{"compound": "Rb₂CuCo₃F₁₂", "space_group": "#2", "method": "r2SCAN+U", "average Bader volume per Rb atom [Å^3]": 29.8, "average Bader volume per Cu atom [Å^3]": 8.7, "average Bader volume per Co atom [Å^3]": 7.8, "average Bader volume per F atom [Å^3]": 14.7}
{"compound": "TiVMn", "space_group": "Amm2", "method": "r2SCAN meta-GGA", "average Bader volume per Ti atom [Å^3]": 11.5, "average Bader volume per V atom [Å^3]": 14.7, "average Bader volume per Mn atom [Å^3]": 16.4}
{"compound": "UO₂(SeO₃)", "space_group": "#11", "method": "r2SCAN+rVV10", "average Bader volume per U atom [Å^3]": 14.5, "average Bader volume per Se atom [Å^3]": 15.6, "average Bader volume per O atom [Å^3]": 14.7}
{"compound": "BaAgSn₂S₄", "space_group": "#63", "method": "r2SCAN+rVV10", "average Bader volume per Ag atom [Å^3]": 18.8, "average Bader volume per Ba atom [Å^3]": 26.4, "average Bader volume per Sn atom [Å^3]": 20.3, "average Bader volume per S atom [Å^3]": 27.3}